## bare Cu(111) versus amorphous Al2O3 with 7.2 OH per nm², initial uptake of tetrakis(tert-butoxo)hafnium with no inhibitor, precursor at 10 Pa
transition-state theory on rev-vdW-DF2//r2SCAN+rVV10 (no better than guessing on published processes) results
remark: this method missed its lab check on sticking probabilities; first steps on ideal surfaces, not a film's selectivity; one patch of a glass that a learned potential made; the limits are for a further step that takes 1 s or no time; the slab has a lower form; this approach missed its lab check on selectivity; uptake on Al2O3 is rough
lower limit of log10 r_uptake(Cu(111)) − log10 r_uptake(Al2O3) at 250 °C: -7.7
lower limit of log10 r_uptake(Cu(111)) − log10 r_uptake(Al2O3) at 350 °C: -8.3
upper limit of log10(R_Cu(111)/R_Al2O3) for uptake at 250 °C: -4.8
upper limit of log10(R_Cu(111)/R_Al2O3) for uptake at 350 °C: -4.0